DFT results

With r2SCAN+rVV10, we obtain for CuNiCa2 (space group R3m) a lattice strain on going from bulk to free-standing monolayer of 1.0 %, a d_interlayer (bulk) of 7.15 angstrom and a shortest distance between atoms in adjacent layers of 4.17 angstrom.

Calculations on a neutral Ni vacancy in Ni2Rh4Sn2B (space group I4/mmm) (Ni-rich) with r2SCAN yield an unrelaxed formation energy E_f of 1.03 eV and a change in net magnetisation of -0.2 μ_B.

Calculations on Ba4Si3Br2(100) (space group P21/c) (outermost layer Br, subsurface Br and Ba, from the bulk band edges) with r2SCAN+rVV10 yield a conduction band minimum below the vacuum level of 3.40 eV.

With r2SCAN with HSE06 band edges, we obtain for a N vacancy (V_{N}) in antiperovskite BiMg3N (in the growth that favours it most) (remark: further charges may be stable) a ΔEf(q = +3) with the Fermi energy at the VBM of 0.11 eV, a ΔEf(q = +2) with the Fermi energy at the VBM of -0.80 eV, a ΔEf(q = +1) with the Fermi energy at the VBM of -0.68 eV and a ΔEf(q = 0) with the Fermi energy at the VBM of 0.58 eV.

With r2SCAN+rVV10, we obtain for the (11-2) surface of Ba6TeSe2S3 (space group C2/m) (ending in Ba over Ba4TeSe2S3, from the bulk band edges) a conduction band minimum below the vacuum level of 2.35 eV.

Calculations on a Sb-for-Ge substitution (Sb_{Ge}) in wurtz-stannite CdAg2GeS4 (in the growth that favours it most) with r2SCAN with HSE06 band edges yield a ΔEf(q = +1) with the Fermi energy at the VBM of -0.19 eV, a ΔEf(q = 0) with the Fermi energy at the VBM of 0.95 eV and a ΔEf(q = -1) with the Fermi energy at the VBM of 2.30 eV.

Calculations on Li hopping between interstitial positions in wurtzite ZnO (q=+1) with r2SCAN yield a migration barrier along [0 0 1] of 0.64 eV and an upper bound on the 3D migration barrier of 0.77 eV.

Calculations on MoHfO4(010) (space group C2/m) (outermost layer O, subsurface HfMoO2, from the bulk band edges) with HSE06 yield a valence band maximum below the vacuum level of 6.50 eV.

Calculations on a Tb-for-Pr substitution (Tb_{Pr}) in PmPr2Cs3S6 (space group C2/m) (in the growth that favours it most) with r2SCAN+rVV10 with HSE06 band edges yield a ΔEf(q = +2) with the Fermi energy at the VBM of -0.23 eV, a ΔEf(q = +1) with the Fermi energy at the VBM of -0.12 eV and a ΔEf(q = 0) with the Fermi energy at the VBM of 0.07 eV.

Calculations on ZrNa2Ge2O7(011) (space group P-1) (outermost layer O, subsurface Zr) with r2SCAN yield an outward relaxation of surface O atoms relative to the slab center of -0.07 angstrom.

With r2SCAN+rVV10, we obtain for the (010) surface of SnP2O3Cl8 (space group P-1) (ending in Cl over Cl, Cl and Cl) a surface formation energy of 0.10 J/m².

With r2SCAN+rVV10, we obtain for FeS6F2(011) (space group P-1) (outermost layer S, subsurface S and F) a magnetic moment within the atomic spheres of the uppermost Fe atoms of 3.22 μ_B.

With r2SCAN, we obtain for NiMn3Nb2(0001) (space group P63/mmc) (outermost layer half a layer of Ni, subsurface Nb) an outward relaxation of surface Ni atoms relative to the slab center of -0.18 angstrom.

With r2SCAN with HSE06 band edges, we obtain for an O vacancy (V_{O}) in NbLi5O5 (space group C2/m) (site 4i at 0.16 0 0.82) (remark: further charges may be stable) a ZPL energy for hole capture by the +1 charge state of 3.81 eV, a relaxation energy E_rel (hole capture, initial charge +1) of 0.98 eV, a mean phonon energy of the q → q + 1 hole-capture transition with q = +1 of 88 meV, a lower bound on the electron–phonon coupling strength (Huang–Rhys S) for hole capture at defect charge +1 of 11.2, a classical energy barrier for hole capture by multiphonon emission at charge +1 of 2.03 eV and an emission peak energy for radiative hole capture in charge state +1 of 2.83 eV.

With r2SCAN, we obtain for CuGdGe(0001) (space group P63/mmc) (outermost layer half a layer of Gd, subsurface CuGe) a directionally averaged tensile surface stress of 0.3 N/m.

Calculations on an Al-for-Ti substitution (Al_{Ti}) in Ti3Mg2O8 (space group P63mc) (in the growth that favours it most) with r2SCAN with HSE06 band edges (remark: further charges may be stable) yield a ΔEf(q = 0) with the Fermi energy at the VBM of 1.63 eV and a ΔEf(q = -1) with the Fermi energy at the VBM of 2.88 eV.